Within r2SCAN+rVV10, Zn(BF4)2 (zinc tetrafluoroborate) (space group No. 147) is found to have an energy of formation of -2.95 eV/atom.
CsBaTa2S6 (space group P-3m1) was studied in DFT-r2SCAN, where its density equals 5.37 g/cm³, its cohesive energy equals 5.21 eV/atom and its states at Fermi level equals 0.017 per eV per atom.
AuTlBrCl (space group No. 46) was studied in DFT-r2SCAN, where its volume equals 30.3 Å³/atom.
PdMoNa2As2 (space group No. 11) was studied in DFT-r2SCAN, where its energy of formation equals -0.47 eV/atom.
Cr5KS8 (space group No. 12) was studied in DFT-PBE, where its largest atomic moment equals 2.54 μB, its magnetisation equals 0.14 T and its lead of parallel spins over the best other order equals -51 meV per magnetic atom.
Al3PtSc2 (space group No. 194) was studied in DFT-r2SCAN, where its volume equals 17.2 Å³/atom.
K5HCl4 (space group I4/m) was studied in r2SCAN+rVV10, where its volume equals 29.1 Å³/atom.
NbSi2N4 (space group No. 160) was studied in DFT-r2SCAN, where its net moment equals 0.00 μB/atom.